Simulation summary

## antipolar orthorhombic (Pbca) Hf0.5Zr0.5O2 with Sc on 6.25% of the cation sites and W on 3.12% of the cation sites, stress-free, one quasi-random Zr15Hf14Sc2WO64 cell
r2SCAN+rVV10 results
mean atomic charge of Sc from Bader analysis: 2.14 e
mean atomic charge of Hf from Bader analysis: 2.73 e
mean atomic charge of Zr from Bader analysis: 2.69 e
mean atomic charge of W from Bader analysis: 3.14 e
mean atomic charge of O from Bader analysis: -1.34 e